Computed values

Compound; Symmetry; Method; Remark; Alloy formation enthalpy from the P3m1 parent compounds SnGe2SeTe2 and SnGe2STe2 [meV/atom]
Sn4Ge8SeS3Te8; P3m1; RPBE; doubtful: it includes the strain energy of another functional's geometry; 0.323
Sn2Ge4SeSTe4; Pm; rSCAN; doubtful: it includes the strain energy of another functional's geometry; -0.041